With HSE, we obtain for a two-Si-backed N dangling-bond trap near Si3N4 on polar-face GaN (a-Si3N4/GaN(0001) Ga-face, interface 1, 3.3 Å into the a-Si3N4) (remark: one site in one model; the glass itself may hold the carrier; the defect moves or rebonds away from this site; this method missed its lab check; includes rebonding) a vertical level above valence band of GaN (charge 0 to -1) of 2.53 eV and a mass-weighted displacement ΔQ between the charge states (0/-1) of 5.3 amu^½ Å.
Calculations on an N dangling bond bonded to three Ga in the Al2O3/GaN(0001) interfacial region (1.2 Å deep in GaN, interface 2, N-face (000-1) GaN/Al2O3) with HSE (remark: one site in one model; this method failed its lab check on Si and SiC) yield a vertical level above valence band of GaN (charge 0 to -1) of 2.11 eV, a relaxation energy after the vertical transition (charge 0 to -1) of 0.83 eV, a vertical level above valence band of GaN (charge -1 to 0) of 0.50 eV, a relaxation energy after the vertical transition (charge -1 to 0) of 0.78 eV and a mass-weighted displacement ΔQ between the charge states (0/-1) of 2.1 amu^½ Å.
With HSE, we obtain for N vacancy close to the GaN(1-100)/SiO2 interface (6.2 Å deep in GaN, measured from interface 2, 4-fold coordinated by Ga) (remark: one site in one model; this method missed its lab check) a vertical level above valence band of GaN (charge +1 to 0) of 3.71 eV, a relaxation energy after the vertical transition (charge +1 to 0) of 0.69 eV, a vertical level above valence band of GaN (charge 0 to +1) of 2.21 eV, a relaxation energy after the vertical transition (charge 0 to +1) of 0.81 eV and a mass-weighted displacement ΔQ between the charge states (+1/0) of 3.5 amu^½ Å.
With HSE, we obtain for Ga vacancy near the pseudomorphic Al0.5Ga0.5N/GaN(0001) interface (GaN (000-1) N-face against Al0.5Ga0.5N, interface 2, 6.0 Å into Al0.5Ga0.5N, site bonded to 4 N) (remark: one site in one model; this method missed its lab check) a vertical level above valence band of GaN (charge 0 to -1) of 1.84 eV, a relaxation energy after the vertical transition (charge 0 to -1) of 0.66 eV, a vertical level above valence band of GaN (charge -1 to 0) of 0.60 eV, a relaxation energy after the vertical transition (charge -1 to 0) of 0.58 eV and a mass-weighted displacement ΔQ between the charge states (0/-1) of 1.8 amu^½ Å.
With HSE, we obtain for an N vacancy near the interface of pseudomorphic Al0.25Ga0.75N on GaN(0001) (6.0 Å into the Al0.25Ga0.75N from interface 1, the Ga face, (0001), of GaN against Al0.25Ga0.75N, at a site bonded to 1 Al + 3 Ga) (remark: one site in one model; a metastable level; this method missed its lab check) a vertical level above valence band of GaN (charge +2 to +1) of 1.51 eV, a relaxation energy after the vertical transition (charge +2 to +1) of 1.00 eV and a mass-weighted displacement ΔQ between the charge states (+2/+1) of 3.4 amu^½ Å.